First-principles data

ZnMoO4 (P2/c), Ge substituting for O (2-fold site), 12.5% Ge / PBEsol+DMFT / largest paramagnetic-state d-shell local moment at long times 1.802 μ_B / largest instantaneous d-shell magnetic moment 2.218 μ_B
Cs2LiFeCl6 (Fm-3m) / hybrid DFT (HSE06) (remark: not the ground state) / a 10.21 Å / mass density 3.377 g/cm3 / mean nearest-neighbour distance 2.679 Å / shortest nearest-neighbor distance 2.409 Å
V10Mn(100) surface (C2/m), 13.7 Å film / DFT (PBEsol) / vacuum work function 3.92 eV
PdNiSn2(11-20) surface (P-3m1), 8.0 Å film / DFT (r2SCAN) / average DOS within approximately ±0.2 eV of the Fermi level 0.599 states/eV per atom
Y2CI2 (P-3m1), two-dimensional crystal, 3 layers / r²SCAN+rVV10 / CBM depth below vacuum 4.56 eV
TiCuB (Cmcm), (001) surface, 6.0 Å film / hybrid DFT (HSE06) / vacuum work function 4.09 eV
RhAgTe4 (P2/m) / hybrid DFT (HSE06) / average DOS within approximately ±0.2 eV of the Fermi level 0.255 states/eV per atom
Y2Cu2Ga (C2/c) / DFT-LDA / average DOS within approximately ±0.2 eV of the Fermi level 0.765 states/eV per atom